Calculated properties

freestanding (001)-oriented ZrO₂ thin film 6 cation layers thick, cut from the ferroelectric orthorhombic Pca2_1 phase, c as the polar axis, 1×2 supercell of area 53 Å², positive and negative faces capped with 2 OH⁻ and 2 H⁺ respectively, 1 Zr replaced by Hf in the cation layer nearest the positive face
functional: one-shot HSE06 on r2SCAN+rVV10 orbitals and geometries
remark: the same calculation in r2SCAN+rVV10 missed its lab check
segregation energy from the film's middle (negative if favorable): 0.003 eV per Hf

GaAs, Ir at an interstitial site (Irᵢ), most favourable atomic arrangement for each defect charge
functional: DD-r2SCAN
transition level above valence band (0/-1): 1.04 eV
pressure coefficient of the transition level's height above the valence band (0/-1): -5 meV/GPa
pressure coefficient of the transition level's depth below the conduction band (0/-1): 119 meV/GPa

amorphous La2Si2O7, reaction La-O + CH3OH → La-OCH3 + H-O of one molecule with one La-O bond, at one 2.64 Å bond picked as typical, with the attacked La bonded to 8 O, and the leaving O to 1 Si and 3 La at angles of 94°, 98° and 113° to the bond
functional: r2SCAN on r2SCAN+rVV10 geometries
remark: barely checked against measurements; a learned potential made the glass; other bonds change too; probably about 0.2 eV too low, to judge by coupled cluster on molecules; the search is unsure in glasses with a metal
transition-state energy (relative to the free gas and the empty glass): 2.34 eV
activation barrier (from the molecule's lowest state beside the bond): 1.15 eV

gaseous Ga(tBu), name: (tert-butyl)gallium
functional: G0W0@ωB97X-D3(BJ)//ωB97X-D3(BJ)
remark: not checked against measurements
binding energy of occupied level 2 (counted from the highest, with levels of like energy grouped): 11.6 eV
binding energy of occupied level 3 (counted from the highest, with levels of like energy grouped): 11.7 eV
binding energy of occupied level 4 (counted from the highest, with levels of like energy grouped): 13.1 eV
binding energy of occupied level 5 (counted from the highest, with levels of like energy grouped): 13.6 eV
binding energy of occupied level 6 (counted from the highest, with levels of like energy grouped): 14.9 eV
binding energy of occupied level 7 (counted from the highest, with levels of like energy grouped): 15.6 eV